diamond cubic Si in #227, Sn substitutional paired with the N interstitial, charge 0, spin 1/2, about Cs symmetry, nucleus: Si with 1 N at 1.76 Å and 3 Si at 2.33 to 2.44 Å, 3.05 Å from the atom with the most spin | r2SCAN on HSE06 geometries (remark: sensitive to the k-mesh) | Voronoi spin population of the atom: 0.011 electrons